With DFT (LDA), we obtain for zincblende AlN with 58.3% Sc cation substitution (zero external stress, random alloy modelled by one Sc28Al20N48 SQS) (remark: not checked against measurements) an energy relative to the rock salt phase of 334.2 meV per formula unit. Calculations on gaseous c-C5H10⁺ (doublet, cation of: cyclopentane) with ωB97X-D3(BJ) yield a zero-point energy of 3.711 eV. With dielectric-dependent range-separated hybrid r2SCAN, we obtain for C adatom on free-standing monolayer phosphorene a most stable charge with Fermi level in mid gap of 0.00 e, a highest stable charge of 1 e and a lowest stable charge of -1 e. Calculations on 2H-MoTe2 (P63/mmc) containing 1.6×10²¹ cm⁻³ substitutional Nb_Mo defects (12.5% of Mo sites) (ordered uncharged dopants in a bulk layered crystal, r2SCAN+rVV10-optimized lattice of the undoped material, spin-orbit effects ignored) with HSE06 on r2SCAN+rVV10 geometries (remark: not checked against measurements; the band is ill-defined at some k-points) yield a spectral weight kept by the unfolded band (at the Fermi surface) of 73 %, a share of the band on Nb (at the Fermi surface) of 10 % and a share of the band on the replaced atom before doping (at the Fermi surface) of 9.9 %.